Calculated properties

HSE06 ΔSCF on r2SCAN+rVV10 geometries predicts that a surface Ti atom (bonded to 5 O, and to O of the adsorbate; 1.3 Å below the adsorbate-free surface's top heavy atom) beside the adsorbed product of the step O-TiI3* + H2O → O-TiI2(OH)* + HI (earlier: TiI4 binds at O-H and loses I as HI) on hydroxylated anatase TiO2 (001) facet with 4.7 singly coordinated OH groups per nm² (coverage 0.78 per nm²) (remark: its lab check passed, but had no case like this; the real surface's full reconstruction is left out; the product may have lower forms; less sure, as electrons probably drifted into a level that the hole pulls down; less sure for a transition metal in a compound) has a XPS chemical shift of Ti 2p3/2 from the substrate component of -0.25 eV.